NiPt3Pd2Au2 (Fmm2) / DFT (PBE) (remark: doubtful: the average over energy may be far from the value at the Fermi level itself, and can even change the other way) / density of states within about 0.4 eV of the Fermi level 1.231 states/eV per atom / spin polarisation near the Fermi level -30.15 %
molybdenum mononitride (P6_3/mmc), neutral point defect V_N, 32-atom simulation cell, -0.8% equibiaxial strain parallel to (0001) / r2SCAN meta-GGA / density of states within about 0.4 eV of the Fermi level 0.389 states/eV per atom
Ta2Ga3Ag3 (P-4m2) / DFT (PBEsol) / density of states within about 0.4 eV of the Fermi level 0.728 states/eV per atom
TaW3Se8 (P-6m2), point defect P_Se (site 2 of 4), 12.5% P doping / rev-vdW-DF2 (remark: doubtful) / density of states within about 0.4 eV of the Fermi level 0.381 states/eV per atom
W3MoB8 (P3m1) / DFT (PBEsol) (remark: doubtful: the average over energy may be far from the value at the Fermi level itself, and can even change the other way) / density of states within about 0.4 eV of the Fermi level 0.273 states/eV per atom
Pd2Si (I4/mmm), neutral Pd vacancy, under +1.5% of biaxial strain in the (001) plane, 24-atom cell / rev-vdW-DF2 / density of states within about 0.4 eV of the Fermi level 0.432 states/eV per atom
vanadium disulfide, two-dimensional crystal / DFT (PBEsol) / density of states within about 0.4 eV of the Fermi level 0.559 states/eV per atom / spin polarisation near the Fermi level -0.97 % / largest spin moment on one atom 0.337 μB
Ti3C2Si (P6_3/mmc), point defect As_Si, sublattice concentration 1/8 / r2SCAN meta-GGA / density of states within about 0.4 eV of the Fermi level 0.312 states/eV per atom